First-principles data

MgPd3Ni2 [P-3m1] was studied in PBEsol+SOC, where its magnetic moment equals 0.2 μB per atom.

Within BEEF-vdW, Al4GaPAs4 [R3m] is found to have a hole mass (harmonic mean over directions) of 0.209 m_e.

Within r2SCAN, Pb2BO3Br [P321] is found to have an electron effective mass of 0.85 electron masses.

Ru4GeSi [P4/mmm] (with the lattice vectors of Pt4GeSi) was studied in HISS, where its theoretical band gap equals 0.0 eV.